Formula	Symmetry	System	expt.	Functional	Remark	Surface energy [J m-2]
pyrite-type PdAs2	-	(001) face, 6.0 Å thick film	-	GGA-PBEsol	-	0.89
tetragonal SrCu2Sb2	P4/nmm	(100) face, 9.1 Å thick film	-	r²SCAN	-	0.65
orthorhombic TiVSi4	Amm2	(010) face, 7.0 Å thick film	-	SevenNet-0 (machine-learned potential)	-	1.58
LiAlSi	P4/nmm	(001) surface, 19.9 Å film	-	r²SCAN+D3(BJ)	doubtful: it includes the strain energy of another functional's geometry	0.58
rhombohedral CdZnSe2	R3m	(11-20) face, 8.1 Å thick film	-	PET-OMAD-S+D3(BJ) (machine-learned potential)	-	0.56
EuGe2-type CaSi2	-	(11-20) face, 11.6 Å thick film	-	GGA-PBE	-	0.78
θ-TaN	P-6m2	(11-20) face, 10.2 Å thick film	-	PET-MAD-S 1.6 (machine-learned potential)	-	3.33
Pd5Cu2	C2/m	(100) surface, 5.5 Å film	-	GGA-PBEsol	doubtful: it includes the strain energy of another functional's geometry	1.89
rhombohedral MgZrN2	R-3m	(11-20) face, 6.4 Å thick film	-	PET-OMat-S (machine-learned potential)	-	2.17
Pd	-	(111) face, 11.2 Å thick film	Pd (fcc, Fm-3m): mean surface energy 2.1 J/m²	GGA-PBEsol	-	1.70
Sc3CoC4	Immm	(100) surface, 5.1 Å film	-	CHGNet 0.3.0 (machine-learned potential)	-	1.26
rhombohedral Pt3Pd2	R-3m	(10-11) face, 7.1 Å thick film	-	MACE-MPA-0 (machine-learned potential)	-	1.81
trigonal MgCdZnO3	P3m1	(11-20) face, 10.1 Å thick film	-	GGA-PBE	-	0.79
ScTe2Sb3Se	R3m	(11-20) surface, 6.2 Å film	-	r²SCAN+D3(BJ)-ATM	doubtful: it includes the strain energy of another functional's geometry	0.25
hexagonal TiSiC2	P63mc	(11-20) face, 6.4 Å thick film	-	PW91	doubtful: it includes the strain energy of another functional's geometry	2.08
rhombohedral CdZnNCl	R3m	(11-20) face, 3.5 Å thick film	-	GGA-PBEsol	-	0.38
trigonal Ga3PAsSb	P3m1	(11-20) face, 4.1 Å thick film	-	MACE-MPA-0 (machine-learned potential)	-	0.44
cubic NbMo	Pm-3m	(110) face, 6.8 Å thick film	-	GGA-PBE	-	2.68
In3Ga2As3Sb2	R3m	(11-20) surface, 4.4 Å film	-	PET-OMat-S+D3(BJ) (machine-learned potential)	-	0.52
tetragonal MoCrAl	I4mm	(110) face, 4.3 Å thick film	-	GGA-PBE	doubtful: it includes the strain energy of another functional's geometry	2.10
Ni3In2Sb2	C2/m	(001) surface, 5.0 Å film	-	LDA	doubtful: it includes the strain energy of another functional's geometry	0.76
Mn2NiAuSb2	R3m	(11-20) surface, 6.4 Å film	-	GGA-PBEsol	-	1.07
orthorhombic ScZr3Si4	Imm2	(100) face, 5.7 Å thick film	-	LDA	doubtful: it includes the strain energy of another functional's geometry	2.56
trigonal HgZnS2	P3m1	(11-20) face, 5.9 Å thick film	-	GGA-PBEsol	-	0.29